Calculated properties

We ran r²SCAN + SOC on AlCuPt2 (space group P4/mmm, #123) (remark: The undoped crystal's own electrons and holes change the coefficient by 10 μV/K or more up to 10²¹ per cm³ at 300 K, up to 10²¹ at 600 K and up to 10²¹ at 900 K, and the second set's often at heavier doping and lower temperature too. Those values hang on the overlap, and on giving electrons and holes the same relaxation time) and found that its intrinsic a-axis thermopower at 300 K is 9 uV/K, its intrinsic a-axis thermopower at 600 K is 17 uV/K, its intrinsic a-axis thermopower at 900 K is 22 uV/K, its intrinsic S_cc(300 K) is 2 uV/K, its intrinsic S_cc(600 K) is 3 uV/K and its intrinsic S_cc(900 K) is 3 uV/K.